First-principles data

Calculations on an inhibitor layer of (3-aminopropyl)triethoxysilane (bound by APTES + OH* → SiC9H22NO3* + H2O) on amorphous Al2O3 with 7.2 OH per nm² (1.11 nm² cell, 0.9 molecules per nm²) with r²SCAN+rVV10 (remark: another form of the layer is likelier; one patch of a glass that a learned potential made; some protons have moved; the slab has a lower form) yield a fraction of surface area covered by the molecules' vdW spheres of 0.59, a largest pinhole diameter of 5.5 Å and an average elevation of the molecules' outermost atoms above the surface of 5.9 Å.